HSE12s predicts that orthorhombic Ti3Ge (100) [Cmcm] (9.0 Å thick film) has a vacuum work function of 3.0 eV.
DFT-HSE06 gives tetragonal HfNiSi2 (100) [P4/nmm] (7.3 Å thick film) a vacuum work function of 4.3 eV.